Computed values

GGA-PBEsol run on Re2N(10-10) slab (P63/mmc), 9.8 Å thick film finished: surface energy = 3.1 J/m²
rev-vdW-DF2 run on MgLa4OS6 (P63mc), neutral missing S atom (5-fold site), 24-atom host supercell, chemical potentials taken from the elemental phases (remark: doubtful: it includes the strain energy of another functional's geometry) finished: E_f = 4.3 eV